Simulation summary

| Formula | Space group | Theory | Remark | E$_{f}$ [eV atom⁻¹] | experiment |
|---|---|---|---|---|---|
| SnGe3Si2N8 | Pm | DFT (PBE) | doubtful | -0.22 | - |
| iron monosilicide | Fm$\bar{3}$m | DFT (PBE) | not the ground state | 0.27 | FeSi (P213): formation enthalpy = -19 kcal/mol (298 K) |
| 2H-WSSe | - | PBE+D3(BJ) | - | -0.75 | - |
| WMoCo$_{6}$ | P$\bar{6}$m2 | MS2 | doubtful: it includes the strain energy of another functional's geometry | -0.05 | - |
| Zr$_{2}$RhAuSn$_{2}$ | R3m | MACE-MPA-0 (machine-learned potential) | - | -0.67 | - |
| W$_{2}$Ta$_{2}$Se$_{3}$Te$_{5}$ | P3m1 | DFT (r2SCAN) | doubtful: it includes the strain energy of another functional's geometry | -0.41 | - |
| Mo$_{2}$Nb$_{2}$CN$_{3}$ | P3m1 | MACE-MPA-0 (machine-learned potential) | - | -0.54 | - |
| AuCuSnBi | P3m1 | PET-OMat-S (machine-learned potential) | - | -0.04 | - |